Computed values

With vdW-DF3-opt2, we obtain for neutral interstitial Cu (Cu_{i}) in Al2GaIn3P6 (Cm, No. 8) (36-atom cell, from the pure elements) (remark: doubtful: it includes the strain energy of another functional's geometry) a defect formation enthalpy ΔHf of 1.74 eV.
With N12, we obtain for a neutral Ni-site vacancy (V_{Ni}) in SnNiCu2O4 (P2/m, No. 10) (32-atom cell, from the pure elements) (remark: doubtful: it includes the strain energy of another functional's geometry) a defect formation enthalpy ΔHf of 1.35 eV.
With MACE-MPA-0 (machine-learned potential), we obtain for a neutral Se-site vacancy (V_{Se}) (next to 1 Cd and 3 Hg) in Hg6CdMgSe8 (Amm2, No. 38) (32-atom cell, from the pure elements) a defect formation enthalpy ΔHf of 1.28 eV.
Calculations on a neutral Te-site vacancy (V_{Te}) in AuAsTe (Pca21, No. 29) (24-atom cell, from the pure elements) with r²SCAN+D3(BJ) yield a defect formation enthalpy ΔHf of 2.43 eV.
With r²SCAN+SOC, we obtain for a neutral Sb-on-Ti antisite (Sb_{Ti}) in V5TiSb2 (P-4m2, No. 115) (32-atom cell, from the pure elements) (remark: doubtful: it includes the strain energy of another functional's geometry) a defect formation enthalpy ΔHf of 2.76 eV.
Calculations on a neutral Ag-on-In antisite (Ag_{In}) (site 2 of 2) in In2AgNaTe4 (I-4, No. 82) (32-atom cell, from the pure elements) with r²SCAN+D4 (remark: doubtful: it includes the strain energy of another functional's geometry) yield a defect formation enthalpy ΔHf of 2.34 eV.
With r²SCAN, we obtain for a neutral C-site vacancy (V_{C}) (site 7 of 7) in TiNb2Ta4C7 (Cm, No. 8) (42-atom cell, from the pure elements) a defect formation enthalpy ΔHf of 0.64 eV.
Calculations on a neutral native In interstitial (In_{i}) in Ga2In2BAs5 (Cm, No. 8) (50-atom cell, from the pure elements) with MACE-MPA-0 (machine-learned potential) yield a defect formation enthalpy ΔHf of 1.12 eV.
Calculations on a neutral Se-on-Cd antisite (Se_{Cd}) (site 5 of 6) in Cd8Se7Te (Pm, No. 6) (32-atom cell, from the pure elements) with AM05 (remark: doubtful: it includes the strain energy of another functional's geometry) yield a defect formation enthalpy ΔHf of 2.54 eV.
Calculations on a neutral As-on-Ni antisite (As_{Ni}) in ZnNiAs (F-43m, No. 216) (24-atom cell, from the pure elements) with mBEEF (remark: doubtful: it includes the strain energy of another functional's geometry) yield a defect formation enthalpy ΔHf of 1.67 eV.
Calculations on a neutral P vacancy (site 2 of 2) in Al5P3As2 (C2) (30-atom cell, from the pure elements) with HSE yield a defect formation enthalpy ΔHf of 4.57 eV.
With HSE, we obtain for a neutral Hg-site vacancy (V_{Hg}) (site 2 of 2) in Zn3Hg2CdSe6 (Pmm2, No. 25) (24-atom cell, from the pure elements) (remark: doubtful: it includes the strain energy of another functional's geometry) a defect formation enthalpy ΔHf of 3.20 eV.
With HSE, we obtain for a neutral Hf-on-Zn antisite (Hf_{Zn}) (site 3 of 3) in Zn5CuHf6 (C2/m, No. 12) (24-atom cell, from the pure elements) (remark: doubtful: it includes the strain energy of another functional's geometry) a defect formation enthalpy ΔHf of 1.92 eV.
With r²SCAN+D3(BJ), we obtain for a neutral P-site vacancy (V_{P}) (next to 4 In) in AlIn4P2As3 (Imm2, No. 44) (30-atom cell, from the pure elements) a defect formation enthalpy ΔHf of 2.97 eV.
Calculations on a neutral Ga-site vacancy (V_{Ga}) in GaScMg (P63/mmc, No. 194) (36-atom cell, from the pure elements) with BEEF-vdW (remark: doubtful: it includes the strain energy of another functional's geometry) yield a defect formation enthalpy ΔHf of 2.18 eV.
With r²SCAN, we obtain for a neutral Ba vacancy in BaPdAgSb2 (P4/nmm) (30-atom cell, from the pure elements) a defect formation enthalpy ΔHf of 4.29 eV.
Calculations on a neutral Ta-site vacancy (V_{Ta}) in Al3PtTa2 (R-3m, No. 166) (24-atom cell, from the pure elements) with GGA-PBEsol yield a defect formation enthalpy ΔHf of 3.58 eV.
With OFR2, we obtain for a neutral Ga-on-Sb antisite (Ga_{Sb}) (next to 4 In) in GaIn3PSb3 (P1, No. 1) (32-atom cell, from the pure elements) (remark: doubtful: it includes the strain energy of another functional's geometry) a defect formation enthalpy ΔHf of 1.46 eV.
Calculations on a neutral native Ga interstitial (Ga_{i}) in AlGa3As4 (P21, No. 4) (64-atom cell, from the pure elements) with PET-OMat-S (machine-learned potential) yield a defect formation enthalpy ΔHf of 1.85 eV.
Calculations on a neutral As-site vacancy (V_{As}) in half-Heusler IrZrAs (F-43m, No. 216) (48-atom cell, from the pure elements) with GGA-PBEsol yield a defect formation enthalpy ΔHf of 4.91 eV.
With HSE06+D3(BJ), we obtain for a neutral S-on-Hf antisite (S_{Hf}) in PtNbHfS6 (P3m1, No. 156) (36-atom cell, from the pure elements) (remark: doubtful: it includes the strain energy of another functional's geometry) a defect formation enthalpy ΔHf of 7.02 eV.
Calculations on a neutral He interstitial in PdIn (P6/mmm) (36-atom cell, In-rich) with PET-OMat-S (machine-learned potential) yield a defect formation enthalpy ΔHf of 0.45 eV.
With r²SCAN, we obtain for a neutral native Zn interstitial (Zn_{i}) in Sn2Al3ZnCa3 (P31m, No. 157) (27-atom cell, from the pure elements) (remark: doubtful: it includes the strain energy of another functional's geometry) a defect formation enthalpy ΔHf of 1.71 eV.
With GGA-PBEsol, we obtain for a neutral Sn-on-Pd antisite (site 2 of 5) in NbPd12Sn3 (P4/mmm) (32-atom cell, from the pure elements) a defect formation enthalpy ΔHf of 2.08 eV.